Computed values

crystal	symmetry	case	method	remark	valence band maximum below the vacuum level [eV]
Li5CuO4	-	(100) thin film, ca. 10 Å thick, in the ordered crystal's own setting, outermost Li sites occupied by Na	HISS	-	3.29
CdHg4Se3Te2	Imm2	(100) surface, 6.7 Å film	DFT-r2SCAN	-	5.27
Cd2STe	Pmc2_1	(010) surface plane, film 7.5 angstroms in thickness	DFT (LDA)	-	5.40
Pb2SeTe	C2/m	(010) surface plane, film 4.4 angstroms in thickness	DFT-r2SCAN	-	4.97
Pt3SeS5	-	two-dimensional structure	HISS	doubtful	7.01
InAl4N2P3	R3m	(11-20) surface plane, film 7.3 angstroms in thickness	DFT-HSE06	-	5.82
CdHg2Se3	Cc	(010) surface plane, film 13.0 angstroms in thickness	DFT (LDA)	-	5.45
B2NP	Pmc2_1	(110) surface plane, film 12.5 angstroms in thickness	HLE17	-	6.49